When CdMg₂SeS₂ (space group Cmc2₁) is calculated with r²SCAN+rVV10 (remark: without LO-TO splitting), the top zone-centre optical mode is 351 cm-1. When holes in MgAl₂Te₄ (magnesium aluminum telluride) (space group I4̄) is calculated with HSE06 with spin–orbit coupling, the Seebeck coefficient at 900 K and a carrier concentration of 1e+18 cm⁻³ is 695 uV/K, the Seebeck coefficient at 900 K and a carrier concentration of 1e+19 cm⁻³ is 496 uV/K, the Seebeck coefficient at 900 K and a carrier concentration of 1e+20 cm⁻³ is 302 uV/K and the Seebeck coefficient at 900 K and a carrier concentration of 1e+21 cm⁻³ is 128 uV/K. When electrons in kieserite-type MgSeO₄·H₂O is calculated with r²SCAN with spin–orbit coupling, the Seebeck coefficient at 300 K and a carrier concentration of 1e+18 cm⁻³ is -416 uV/K, the Seebeck coefficient at 300 K and a carrier concentration of 1e+19 cm⁻³ is -224 uV/K and the Seebeck coefficient at 300 K and a carrier concentration of 1e+20 cm⁻³ is -75 uV/K. We ran HSE06 with spin–orbit coupling on holes in rhombohedral Ca₃SiO₅ (space group R3m) and found that its largest ratio of power factor to scattering time at 300 K is 8.1 ×10¹⁰ W/(m K² s), its largest ratio of power factor to scattering time at 600 K is 9.7 ×10¹⁰ W/(m K² s) and its largest ratio of power factor to scattering time at 900 K is 11 ×10¹⁰ W/(m K² s). We ran r²SCAN on the Si 2p core level of W₅Si₃ (tungsten silicide) (space group I4/mcm) (reference: silicon, in space group 227) and found that its E_B referred to the Fermi level is 99.57 eV, its BE shift is 0.78 eV, its core-level shift in the initial-state approximation is 0.83 eV and its final-state contribution to the CLS is -0.05 eV. We ran r²SCAN on YCuZnAs₂ (yttrium copper zinc arsenide) (space group P3m1) (remark: signs depend on the cell's orientation) and found that its piezoelectric strain constant d15 is 26.1 pC/N, its piezoelectric strain constant d22 is -0.4 pC/N, its piezoelectric strain constant d31 is -0.1 pC/N and its piezoelectric strain constant d33 is -0.3 pC/N. When Cu2MgSe2 (space group R-3m) is calculated with r²SCAN, the square root of the c-axis mean-square displacement (MSD) of Cu at 298 K is 0.116 Å, the rms vibrational amplitude of copper in a direction perpendicular to c at 298 K is 0.166 Å, the square root of the c-axis mean-square displacement (MSD) of Mg at 298 K is 0.094 Å, the rms vibrational amplitude of magnesium in a direction perpendicular to c at 298 K is 0.125 Å, the square root of the c-axis mean-square displacement (MSD) of Se at 298 K is 0.089 Å and the rms vibrational amplitude of selenium in a direction perpendicular to c at 298 K is 0.099 Å. We ran r²SCAN on CdP₂ (cadmium phosphide) (space group I4₁22) (temp. 300 K) and found that its lattice thermal conductivity κ_L of an individual 100 nm crystallite along the a axis is 2.1 W/(m K), its b-axis lattice thermal conductivity of a single 100 nm grain is 2.1 W/(m K) and its κ_L along c in a single 100 nm grain is 4.0 W/(m K). When holes in RbZn4(BO3)3 (space group P2/c) is calculated with HSE06 with spin–orbit coupling, the Seebeck coefficient at 900 K and a carrier concentration of 1e+18 cm⁻³ is 789 uV/K, the Seebeck coefficient at 900 K and a carrier concentration of 1e+19 cm⁻³ is 591 uV/K, the Seebeck coefficient at 900 K and a carrier concentration of 1e+20 cm⁻³ is 392 uV/K and the Seebeck coefficient at 900 K and a carrier concentration of 1e+21 cm⁻³ is 188 uV/K. We ran r²SCAN with spin–orbit coupling on holes in RbSn₂Cl₅ (rubidium tin chloride) (space group I4/mcm) and found that its largest ratio of power factor to scattering time at 300 K is 13 ×10¹⁰ W/(m K² s), its largest ratio of power factor to scattering time at 600 K is 16 ×10¹⁰ W/(m K² s) and its largest ratio of power factor to scattering time at 900 K is 16 ×10¹⁰ W/(m K² s). When Ni₂MnSnO₆ (nickel manganese tin oxide) (space group R3) (temp. 300 K) is calculated with r²SCAN+U, the lattice thermal conductivity κ_L of an individual 100 nm crystallite along the a axis is 7.7 W/(m K), the b-axis lattice thermal conductivity of a single 100 nm grain is 7.7 W/(m K) and the κ_L along c in a single 100 nm grain is 8.0 W/(m K). When SrCu₂Ga intermetallic (space group R3̄m) is calculated with r²SCAN, the ħω_p,a is 7.0 eV and the ħω_p,c is 2.4 eV.